First-principles data

PBEsol run on Zr3Sn (Cmcm), (001) surface, 10.3 Å film finished: γ_surf = 1.61 J m⁻²
MS2 run on Sc2Ir3Sn2 (R3m) finished: density of states N(E) averaged over approximately EF ± 0.4 eV = 0.399 states/eV per atom
PBEsol+U run on Al2CuLiSe4 (I-42m) (remark: doubtful) finished: directional harmonic mean hole mass ⟨1/mh*⟩⁻¹ = 0.490 m₀
r2SCAN run on AuPtTi6 (Pm-3), substitutional Zn on the Au site (Zn_Au), 1 in 4 finished: density of states N(E) averaged over approximately EF ± 0.4 eV = 1.103 states/eV per atom